DFT results

the reaction Al(CH3CH(CH2)CH3)3Cl* → Al(CH3CH(CH2)CH3)3* + Cl* on Al/Ru-terminated RuAl(110)
functional: harmonic transition-state theory on RPBE//rev-vdW-DF2
remark: the barrier may be too low, as DFT didn't follow the whole path
log10 of the forward rate constant in s⁻¹ at 200 °C: 6.1
log10 of the forward rate constant in s⁻¹ at 300 °C: 7.3
log10 of the forward rate constant in s⁻¹ at 400 °C: 8.2
base-10 logarithm of the per-site reverse rate constant in s⁻¹ at 300 °C and unit coverages: 3.1

interstitial hydrogen near the HfO2/Si(001) heterointerface, 0.1 Å into the amorphous HfO2 from interface 2, the lower (001) face of Si against HfO2, bonded to 1 O at charge +1, bonded to 1 H at charge -1
functional: HSE06 hybrid DFT
remark: one site in one model; the defect moves or rebonds away from this site; its depth differs with its charge; this method missed its lab check
(+1/-1) charge transition level above the Si VBM: 0.99 eV
separation of the Si conduction-band bottom from the +1/-1 charge-state transition level, E_CBM − ε: 0.14 eV
+1/-1 CTL referenced to the VBM of amorphous HfO2: 3.85 eV
conduction band minimum of amorphous HfO2 minus the (+1/-1) charge transition level: 1.70 eV

PtAl2 [Fm-3m], fluorite type, uniaxial deformation normal to (100), transverse strains held at zero
functional: RPBE
true stress σ at a tensile strain of 18%: 18.9 GPa
true stress σ at a tensile strain of 21%: 20.8 GPa
true stress σ at a tensile strain of 24%: 22.3 GPa

a-In-Ga-O (cation ratio In:Ga = 1:5), O atom (bonded to 3 Ga; 2.70 Å from the defect) at an O vacancy holding two H (charge +2; as one H on metal and a hydroxyl; the missing O was bonded to 1 In and 2 Ga; nearest metals Ga at 1.8 Å, Ga at 1.9 Å, In at 2.5 Å, Ga at 3.2 Å and Ga at 3.6 Å)
functional: LAK on r2SCAN geometries
remark: such values missed their lab check; a learned potential made the glass
¹⁷O quadrupole coupling C_Q (eQV_zz/h): 5.51 MHz